Crystal, Symmetry, Method, Vibrational free energy (50 K) [meV/atom], Vibrational free energy (100 K) [meV/atom], Vibrational free energy (200 K) [meV/atom], Vibrational free energy (298 K) [meV/atom], Vibrational free energy (600 K) [meV/atom], Vibrational free energy (1000 K) [meV/atom]
SrLaAgSe3, Pnma, r²SCAN+rVV10, 20, 14, -13, -51, -213, -488
tetragonal As2O5, -, r²SCAN, 84, 83, 76, 64, -8, -155
BrCl, Cmcm, r²SCAN+rVV10, 24, 17, -10, -48, -207, -478
GaCr3TiSe8, R3m, r²SCAN, 33, 29, 12, -17, -146, -377
MgCdO2, R-3m, r²SCAN, 56, 54, 45, 27, -66, -246
BaCaZnP2, Cmc21, r²SCAN+rVV10, 32, 28, 10, -20, -152, -387
Ca3IrO6, P21/c, r²SCAN, 62, 60, 51, 33, -57, -232
CuAl2Cr3S8, R3m, r²SCAN, 49, 47, 37, 17, -82, -273
Cs2SiSe4, C2/m, r²SCAN+rVV10, 24, 16, -13, -54, -220, -501
Ti6Ga2O, Fm-3m, r²SCAN, 44, 42, 30, 8, -99, -300
PdGeO4, C2/m, r²SCAN+rVV10, 80, 79, 74, 62, -7, -153
La2MoSiO8, P21/c, r²SCAN, 72, 70, 59, 42, -48, -220
RhSnTe, P21/c, r²SCAN, 27, 22, 2, -31, -173, -421
Ca8N4Se, F-43m, r²SCAN, 43, 41, 27, 4, -107, -314
AgHg2AlS4, I-42m, r²SCAN, 33, 26, 1, -33, -181, -436
Tm2Ge2O7, P41212, r²SCAN, 70, 68, 59, 42, -46, -216
C2H6NiO6, P21/c, r²SCAN+U+rVV10, 186, 184, 178, 167, 108, -10
Na4NpO5, I4/m, r²SCAN, 54, 52, 42, 23, -74, -259
Ba3DyRu2O9, P63/mmc, r²SCAN, 54, 51, 38, 16, -89, -286
Hf6Pd7Al16, Fm-3m, r²SCAN, 40, 37, 22, -3, -121, -335
Li6O(PO4)Br, F-43m, r²SCAN, 78, 77, 69, 54, -25, -183
Sr2CuCrO3S, P4/nmm, r²SCAN, 48, 46, 32, 9, -101, -304
Zn3BeS4, R3m, r²SCAN, 47, 44, 31, 9, -100, -302
CaCoSi4O10, Ccce, r²SCAN+U, 92, 91, 83, 69, -5, -155
BaGe2As2, P42mc, r²SCAN+rVV10, 26, 21, -2, -37, -185, -442
Cs2UBr6, Fm-3m, r²SCAN+U, 11, -1, -42, -94, -298, -629
Sr2InWO6, P21/c, r²SCAN+U, 56, 54, 42, 22, -78, -268
La2CoCrO6, P21/c, r²SCAN+U, 62, 61, 52, 35, -53, -225
La2O3, R-3c, r²SCAN, 45, 42, 29, 5, -106, -312
ordered Ag2Te0.5S2.5, I4/m, r²SCAN, 24, 18, -7, -43, -197, -461
Sc2CoSi2, C2/m, r²SCAN, 46, 44, 34, 13, -89, -284
Y2O2(CN2), P63/mmc, r²SCAN, 86, 85, 77, 61, -19, -178